Calculations on a Re_C center in 4H-silicon carbide (4H, C k site, +3 charge state, off-center Re) with DFT-PBEsol (remark: from a small supercell, whose images affect the defect strongly) yield an on-site spring constant k_min of rhenium in the most compliant direction of 17.4 eV/Å², an on-site force constant of Re along the intermediate principal axis of 27.8 eV/Å² and a Re self-force constant along the stiffest principal axis of 32.3 eV/Å².